| compound | system | method | remark | axial ⁹¹Zr hyperfine coupling b (A∥ = a + 2b) [MHz] |
|---|---|---|---|---|
| monoclinic O$_{2}$Zr | Ga$_\text{Zr}$, charge 0, spin 1/2, about C1 symmetry, nucleus: Zr with 7 O at 2.05 to 2.29 Å, 2.29 Å from the atom with the most spin | DFT-HSE06 | a lower, rearranged state exists; the isotropic part lacks core polarization | 0.58 |